rev-vdW-DF2 run on α-cristobalite SiO2(101) slab bearing 4.9 OCH3 per square nanometer of surface, band of the symmetric C-H stretch of CH3 bonded to O (8 modes per cell), cell area 1.6 nm² finished: mean length of the stretching bonds = 1.104 Å
DFT (PBEsol) run on H-terminated Si(110) (apart from the reaction site), band of the Si-H stretch of SiH bonded to three Si (2 modes per cell) at the reacting site before the step SiH2Cl2(g) → SiH2Cl* + Cl* (at two bonded surface atoms (bare Si and bare Si)), cell area 1.3 nm² finished: mean length of the stretching bonds = 1.509 Å